DFT results

* TlLi2AsI6 (R-3): DFT (PBEsol) volume 35.9 Å³ per atom
* BiP (Pnma), pressure: 0.5 GPa: MACE-MPA-0 (machine-learned potential) volume 26.7 Å³ per atom
* Pb6S2SeTe3 (C2/m), +1.5% biaxial strain parallel to (001): SevenNet-0 (machine-learned potential) volume 32.1 Å³ per atom
* VTi3C2P2 (P3m1): PET-OMat-S (machine-learned potential) volume 12.2 Å³ per atom
* V2NbGe (Ama2): DFT (r2SCAN) volume 14.6 Å³ per atom
* Ga2P2Se3Te3 (P2/m): r²SCAN+D3(BJ) volume 23.5 Å³ per atom
* Au3Co2Ti3 (P-62m), pressure: 8 GPa: EAM (force field) volume 15.4 Å³ per atom
* Al4Ni2PtW (R3m), +1.5% uniaxial strain parallel to [11-20]: DFT (r2SCAN) volume 13.4 Å³ per atom